Calculated properties

[r²SCAN] Cs2Sb (Pnma), (100)-oriented surface, film thickness 16.0 Å: calculated minimum direct band gap = 0.218 eV
[TASK] SnCd4S4Se (R3m), (11-20)-oriented surface, film thickness 7.8 Å: calculated minimum direct band gap = 1.423 eV
[HSE06] ZrCu2Te3 (C2/m): calculated minimum direct band gap = 0.615 eV
[HISS] LaLi2NaP2 (P-3m1): calculated minimum direct band gap = 1.986 eV
[mBEEF] Cs4RbCuSb2 (R-3m): calculated minimum direct band gap = 1.615 eV
[r²SCAN] KCs4H5 (R-3m), (11-20)-oriented surface, film thickness 8.6 Å: calculated minimum direct band gap = 2.724 eV
[MS-B86bl] AgK2Rb3Sb2 (R-3m), (11-20)-oriented surface, film thickness 9.1 Å: calculated minimum direct band gap = 0.414 eV
[r²SCAN] KNCO (R3m), (11-20)-oriented surface, film thickness 8.3 Å: calculated minimum direct band gap = 4.936 eV
[GW (G0W0 from r2SCAN)] RhTeBr (P3m1), nanosheet, 2 monolayers: calculated minimum direct band gap = 1.861 eV
[HISS] Si (C2/m), (010)-oriented surface, slab thickness 7.7 Å, H-passivated: calculated minimum direct band gap = 3.233 eV [lab value: bulk Si (phase not stated): smallest direct gap 3.4 eV (4 K)]
[r2SCAN+D3(BJ)] PtSe2Br2 (C2/m), nanosheet, 1-layer: calculated minimum direct band gap = 1.153 eV
[HSE06@PBE] Sn2SSe (Pmc21), sheet, 2 layers: calculated minimum direct band gap = 1.728 eV
[HSE06] ZnHg2O3 (Cmc21), (100)-oriented surface, film thickness 15.8 Å: calculated minimum direct band gap = 0.914 eV
[HISS+SOC] MoBaO4 (P21/m): calculated minimum direct band gap = 6.591 eV [lab value: MoBaO4 (scheelite, I41/a): optical gap 4.47 eV (powder, ball-milled 30 min at 850 rpm, crystallite size 27 nm, UV-Vis absorption)]
[HSE06] SrIn2SnO6, (11-20) film, about 11 Å thick (on the ordered crystal's own axes), with Se for the outermost O: calculated minimum direct band gap = 2.596 eV
[HSE03] Ca4O3F2 (C2/m): calculated minimum direct band gap = 5.403 eV, hole effective mass (harmonic mean over directions) = 1.650 m_e